First-principles data

With r2SCAN ΔSCF on r2SCAN+rVV10 geometries, we obtain for an F atom (in F4Mo; bonded to Mo, and to 2 Hf of the surface) of reacted MoF6 (split into F4Mo (on Hf and O) and 2 × F (on Hf)) on clean monoclinic HfO2(001) surface (0.95 nm⁻² coverage) (remark: not checked against measurements; the surface is metastable, as it has a lower form; other products may be lower) a core-level F 1s binding-energy shift (relative to F bonded to Mo in gaseous MoF6) of -1.57 eV, an initial-state part of the F 1s shift (relative to F bonded to Mo in gaseous MoF6) of -0.55 eV and a final-state (screening) part of the F 1s shift (relative to F bonded to Mo in gaseous MoF6) of -1.02 eV. Calculations on an F atom (bonded to B) of intact adsorbed BF3 on clean (100) surface of MgO (0.71 nm⁻² coverage) with r2SCAN ΔSCF on r2SCAN+rVV10 geometries (remark: not checked against measurements) yield a core-level F 1s binding-energy shift (relative to F bonded to B in gaseous BF3) of -3.97 eV, an initial-state part of the F 1s shift (relative to F bonded to B in gaseous BF3) of -2.36 eV and a final-state (screening) part of the F 1s shift (relative to F bonded to B in gaseous BF3) of -1.61 eV. Calculations on an F atom (bonded to Zn of the surface; accepting 2 H bonds from O) of reacted NF3 (split into NO (with O from the slab, on O) and 3 × F (on Zn)) on hydroxylated wurtzite ZnO(0001), with 5.6 bridging OH per nm² (coverage 0.92 per nm²) with PBEsol ΔSCF on r2SCAN+rVV10 geometries (remark: not checked against measurements; the slab has an unscreened polarization field; other products may be lower) yield a core-level F 1s binding-energy shift (relative to F bonded to N in gaseous NF3) of -7.07 eV. With r2SCAN ΔSCF on r2SCAN+rVV10 geometries, we obtain for an F atom (bonded to Si of the surface) of reacted XeF2 (split into Xe (with no bond to the surface), F (on Ge and Si) and F (on Si)) on Si0.5Ge0.5(100)-(2×1), with one Cl on each dimer atom (coverage 0.82 per nm²) (remark: not checked against measurements; one random arrangement of the alloy; other products may be lower) a core-level F 1s binding-energy shift (relative to F bonded to Xe in gaseous XeF2) of -0.59 eV, an initial-state part of the F 1s shift (relative to F bonded to Xe in gaseous XeF2) of 0.75 eV and a final-state (screening) part of the F 1s shift (relative to F bonded to Xe in gaseous XeF2) of -1.34 eV. Calculations on an F atom (in F5W; bonded to W, and to La of the surface) of the adsorbed product of the step O-H* + WF6 → O-WF5* + HF on hydroxylated hexagonal La2O3(0001) (10.0 OH/nm²) (0.83 nm⁻² coverage) with HSE06 ΔSCF on r2SCAN+rVV10 geometries (remark: not checked against measurements; one of several forms of this termination; the surface is metastable, as it has a lower form; the product may have lower forms; a little less sure, as it converged slowly) yield a core-level F 1s binding-energy shift (relative to F bonded to W in gaseous WF6) of -5.85 eV. Calculations on an F atom (bonded to Si, and to Ti of the surface) of intact adsorbed SiF2 on clean C54 TiSi2(001) surface (0.64 nm⁻² coverage) with r2SCAN ΔSCF on r2SCAN+rVV10 geometries (remark: not checked against measurements; the thin slab distorts; the surface is metastable, as it has a lower form; a bond of the surface opens) yield a core-level F 1s binding-energy shift (relative to F bonded to Si in gaseous SiF2, after adding the adsorbate-free surface's work function) of -3.42 eV, an initial-state part of the F 1s shift (relative to F bonded to Si in gaseous SiF2, after adding the adsorbate-free surface's work function) of -0.14 eV and a final-state (screening) part of the F 1s shift (relative to F bonded to Si in gaseous SiF2, after adding the adsorbate-free surface's work function) of -3.28 eV. With PBEsol ΔSCF on r2SCAN+rVV10 geometries, we obtain for an F atom (bonded to B; F-B 1.38 Å; one of 2 alike) of intact adsorbed BF3 on bare GaAs(110) (coverage 0.74 per nm²) (remark: not checked against measurements) a core-level F 1s binding-energy shift (relative to F bonded to B in gaseous BF3) of -3.96 eV. With PBEsol ΔSCF on r2SCAN geometries, we obtain for a substitutional Mg impurity at the Zr site neighboring a substitutional F impurity at the O site in monoclinic ZrO2 (space group P21/c) (charge -1, on the O site with 3 Zr at 2.05 to 2.16 Å, atom: F with 1 Mg at 2.17 Å, 2 Zr at 2.17 to 2.26 Å and 4 O at 2.57 to 2.78 Å, part of the defect) (remark: such values missed their lab check, which had only other elements) a core-level F 1s binding-energy shift (relative to F on O's site at charge +1) of -0.88 eV. With r2SCAN ΔSCF on r2SCAN+rVV10 geometries, we obtain for an F atom (bonded to W, and to Ge of the surface) of intact adsorbed WF6 on clean Ge(100)-p(2×2) surface with asymmetric dimers (0.78 nm⁻² coverage) (remark: not checked against measurements; partly dissociated, with a bond stretched by over 18%) a core-level F 1s binding-energy shift (relative to F bonded to W in gaseous WF6) of -3.95 eV, an initial-state part of the F 1s shift (relative to F bonded to W in gaseous WF6) of -1.58 eV and a final-state (screening) part of the F 1s shift (relative to F bonded to W in gaseous WF6) of -2.37 eV. With HSE06 ΔSCF on r2SCAN geometries, we obtain for a substitutional La impurity at the Hf site neighboring a substitutional F impurity at the O site in ordered Hf0.5Zr0.5O2 (space group Pc) (polar orthorhombic phase, Hf and Zr in alternate (001) planes, charge -2, on the O site with 2 Zr at 2.04 to 2.16 Å and 1 Hf at 2.13 Å, atom: F with 2 Zr at 2.17 Å, 1 La at 2.47 Å and 5 O at 2.57 to 2.77 Å, part of the defect) (remark: such values missed their lab check, which had only other elements) a core-level F 1s binding-energy shift (relative to F on O's site at charge +1) of -0.73 eV. With r2SCAN ΔSCF on r2SCAN+rVV10 geometries, we obtain for an F atom (bonded to B; accepting an H bond from N; one of 2 alike) of intact adsorbed BF3 on β-Si3N4(0001) with 6.0 OH and 6.0 NH per nm² (coverage 0.67 per nm²) (remark: not checked against measurements; the surface is metastable, as it has a lower form; a bond of the surface opens) a core-level F 1s binding-energy shift (relative to F bonded to B in gaseous BF3) of -4.14 eV, an initial-state part of the F 1s shift (relative to F bonded to B in gaseous BF3) of -2.14 eV and a final-state (screening) part of the F 1s shift (relative to F bonded to B in gaseous BF3) of -2.00 eV. With RPBE ΔSCF on r2SCAN+rVV10 geometries, we obtain for an F atom (bonded to 2 Al of the surface) of reacted ClF3 (split into Cl (on Al and Ni) and 3 × F (on Al)) on clean (110) surface of NiAl (1.08 nm⁻² coverage) (remark: not checked against measurements; other products may be lower) a core-level F 1s binding-energy shift (relative to F bonded to Cl in gaseous ClF3, a mean over 3 such atoms, after adding the adsorbate-free surface's work function) of -3.13 eV. With PBEsol ΔSCF on r2SCAN+rVV10 geometries, we obtain for an F atom (bonded to Ta of the surface; F-surface Ta 1.88 Å) of reacted hexafluorobutadiene (split into C4F2 (on N and Ta) and 4 × F (on Ta)) on clean c-TaN(100) with a distorted structure (0.65 nm⁻² coverage) (remark: not checked against measurements; the thin slab distorts; the surface is metastable, as it has a lower form; the slab is probably too thin, so it may be 0.4 eV off; other products may be lower) a core-level F 1s binding-energy shift (relative to F bonded to C in gaseous C4F6, F-C 1.31 Å, after adding the adsorbate-free surface's work function) of -6.66 eV. Calculations on an F atom (in F3S; bonded to S; one of 3 alike) of reacted SF4 (split into F3S (on Ru) and F (on Ru)) on Ru(0001) surface with a 1/4 ML p(2×2) oxygen adlayer in hcp hollow sites (0.99 nm⁻² coverage) with RPBE ΔSCF on r2SCAN+rVV10 geometries (remark: not checked against measurements; other products may be lower) yield a core-level F 1s binding-energy shift (relative to F bonded to S in gaseous SF4, a mean over 4 such atoms, after adding the adsorbate-free surface's work function) of -2.70 eV.